Task: estimate the DFT (PBEsol) result for the band of the Si-H stretch of SiH bonded to three Si (2 modes per cell) at the reacting site before the step Cl* + H* → HCl(g) (at two bonded surface atoms (Si-Cl and Ge-H)) on otherwise H-terminated Si(110) (1.3 nm² surface cell) (remark: not checked against measurements).
Answer: per-cell infrared absorption intensity for light polarized normal to the surface 11 km/mol

Q: What does DFT (PBEsol) give for the band of the symmetric N-C stretch of CH3 bonded to N (mixed with the rock of CH3 bonded to N; one mode per cell) at the reacting site before the step O-H* + O-SiMe2(NMe2)* → (O)2SiMe2* + HNMe2 (earlier: SiMe2(NMe2)2 binds at O-H and loses NMe2 as HNMe2) on amorphous SiO2 surface with 4.1 OH groups per nm² (1.5 nm² surface cell) (remark: not checked against measurements; one small patch, and a learned potential made the glass)?
A: The per-cell infrared absorption intensity for light polarized normal to the surface is 0.1 km/mol.